At the rVV10 level, an atomically thin sheet of PtVS2Se2 (#12) (2 ML) shows a cleavage energy of 0.53 J m⁻².
According to r²SCAN, Pd6Ca2As3 (#189) has an enthalpy of formation of -0.77 eV/atom.
According to r2SCAN+rVV10, a (010)-oriented Al3In2As5 surface (#8) (8.3-Å-thick slab) has a surface energy per unit area of 0.83 J m⁻².
At the r²SCAN level, the point defect Pt_Bi (site 2 of 2) in TaBiO4 (#2) (site fraction 1/4) shows a substitution energy E_sub of 3.84 eV.
According to HSE06, a (100)-oriented Co3Fe surface (#139) (3.5-Å-thick slab) has a magnetization M of 2.24 μB/atom.
According to r²SCAN, a neutral Br vacancy in KNaHg2Br6 (R-3) (40-atom cell) has a total magnetization of the cell of 1 Bohr magnetons and a maximum site-projected spin moment of 0.394 Bohr magnetons.
According to SevenNet-0 (machine-learned potential), the point defect Cl_O (2-fold site) in hexagonal LiKSO4 (site fraction 1/24) has a substitution energy E_sub of 2.34 eV.
According to HSE06, a slab cut parallel to the (100) plane of PdTi (about 11 Å thick, with gold in place of the outermost palladium) has a DOS within ~0.2 eV of EF of 0.887 states/eV per atom.
According to PBEsol, the point defect Te_Si (site 1 of 3) in 6H-SiC (#186) (site fraction 1/24) has a substitution energy E_sub of 6.99 eV.
At the PBE0 level, Ga7AlIn4P6As6 (#1) (remark: doubtful: it includes the strain energy of another functional's geometry) shows an energy relative to the composition-weighted average of In2Ga4P3As3 and In2Al4P3As3 in their P1 forms of 1.903 meV/atom.
At the MS2 level, an atomically thin sheet of ThNI (#129) (2 ML) shows a VBM depth below vacuum of 6.10 eV.
According to PBEsol, a (110)-oriented FeNi3 surface (#123) (7.0-Å-thick slab) has a work function φ of 4.84 eV.
At the PET-OMAD-S (machine-learned potential) level, Sn substituting for Ge (site 2 of 3) in Ti3Nb3Ge4 (C2) (1 in 12) shows a substitution energy E_sub of 1.46 eV.
According to PBEsol, the (001) surface of MnGaGe (I4/mmm) (17.2 Å film) has a work function φ of 4.79 eV.
According to r²SCAN, the point defect S_I in Rb3OI (#221) (site fraction 1/8) has a calculated largest gap near EF of 1.353 eV and a calculated ε(lowest unoccupied) − ε(highest occupied) of 0.000 eV.
At the WC level, a (100)-oriented In5Cl3I2 surface (#12) (19.0-Å-thick slab) shows an electron affinity of 3.35 eV.
At the optB88-vdW level, Ir substituting for Ru in Ba3Ru2NiO9 (P-3m1) (1 in 4) (remark: not the ground state; doubtful: it includes the strain energy of another functional's geometry) shows a substitution energy E_sub of 1.00 eV.
At the HSE06 level, a neutral N interstitial in EuAgP (P63/mmc) (24-atom cell) (remark: doubtful) shows a DOS within ~0.4 eV of EF of 0.161 states/eV per atom.
According to HSE12s, the point defect Cr_Al in AlTa2C MAX phase (site fraction 1/8) has a DOS within ~0.4 eV of EF of 0.291 states/eV per atom, a spin polarization around the Fermi energy of 6.86 % and a maximum site-projected spin moment of 4.028 Bohr magnetons.
At the vdW-DF2 level, the point defect V_Rh^0 in B2 GaRh (#221) (32-site supercell) shows a DOS within ~0.4 eV of EF of 0.372 states/eV per atom.
According to PBEsol, the point defect Y_Al^0 in Al3MnY3Ge2 (#189) (27 atoms per supercell, pure elements as reference) (remark: not the ground state; doubtful) has a defect formation energy of 1.21 eV.
According to SevenNet-0 (machine-learned potential), the point defect V_P^0 in Co2LaBP (#107) (25 atoms per supercell, pure elements as reference) has a defect formation energy of 3.58 eV.
According to r²SCAN, the (11-20) surface of CuBiS2 (R-3m) (4.2 Å film) has a calculated direct band gap of 2.233 eV. Experimentally, bulk CuBiS2 (Pnma) has a band gap of 1.65 eV.
At the PBEsol level, a vanadium substitutional on Fe in cubic perovskite FeSrO3 (site fraction 1/7) shows a substitution energy E_sub of -4.20 eV.